{"formula": "Cd2SeO", "sg": "P-4m2", "xc": "GGA-PBEsol", "maximum phonon frequency at Γ (simulation cell) [cm^-1]": 381.5}
{"formula": "Cs3NaS", "sg": "Pm-3m", "xc": "PET-MAD-S 1.6 (machine-learned potential)", "G_Hill [GPa]": 3.59, "VRH-averaged elastic modulus E [GPa]": 9.35, "elastic constant C11 [GPa]": 19.65, "elastic constant C12 [GPa]": 1.98, "elastic constant C44 [GPa]": 1.76, "νH": 0.302}